DFT results

| Formula | Case | Method | Remark | Result |
|---|---|---|---|---|
| Al-decorated (21-31) twin boundary in hcp Ru | 0.93 nm² per solute atom | r²SCAN | this method missed its lab check | solute segregation energy to the lowest-energy site from a substitutional site in bulk Ru (negative if bound) -0.59 eV |
| cobalt at the coincidence interface joining Ru(0001) to a graphene bilayer | substituting for Ru 3.3 Å from the interface plane, one solute atom per 0.82 nm², matched at 13:16 surface cells, rotated by 13.9°, graphene strained by -1% and -1% | r2SCAN+rVV10 | not checked against measurements; an idealized interface, with no sites tried inside the graphene | segregation energy relative to a substitutional site in bulk Ru (negative = favorable segregation) 0.05 eV |
| cobalt at the coincidence-lattice interface between Ru(0001) and the N-terminated (0001) face of WC-type TaN | 1 solute per 1.01 nm², 16:13 surface unit cell match, twist angle 13.9°, TaN strain 2.2% and 2.2% | r²SCAN | not checked against measurements; an idealized interface, with no sites tried inside the TaN | solute segregation energy to the lowest-energy site from a substitutional site in bulk Ru (negative if bound) -0.65 eV |
| tantalum segregated at the Ru(0001)∥TiN(001) coincidence interface | solute on the most open Ru site, one per 1.01 nm², 16:11 cell match, 4.3° rotation, TiN strain 3.1% and -0.2% | r²SCAN | not checked against measurements; an idealized interface, with no sites tried inside the TiN | segregation energy relative to a substitutional site in bulk Ru (negative = favorable segregation) -0.51 eV |